| crystal | symmetry | method | theoretical E$_g$ [eV] |
|---|---|---|---|
| Li3TaTe4 | I-43m | DFT-r2SCAN | 0.97 |